r2SCAN+rVV10 gives the initially bare monoclinic HfO₂ (1̄11) surface at a HF coverage of 0.8 nm⁻² (1.31 nm² slab cell) (remark: a rebuilt layer, which a real surface needn't reach; from a provisional projection) a mean ICOHP of the intact back bonds to O before the modification (surface Hf bonded to 1 F of the added atoms) of -4.30 eV and a mean ICOHP of the intact back bonds to O after the modification (surface Hf bonded to 1 F of the added atoms) of -4.34 eV.
r2SCAN+rVV10 gives bare anatase TiO₂(101) after fluorine-for-oxygen substitution (0.9 O nm⁻² replaced, F:O exchange ratio 2:1) (1.16 nm² slab cell) (remark: from a provisional projection) a mean ICOHP of the intact back bonds to O before the modification (surface Ti bonded to 1 F of the added atoms) of -3.76 eV and a mean ICOHP of the intact back bonds to O after the modification (surface Ti bonded to 1 F of the added atoms) of -4.34 eV.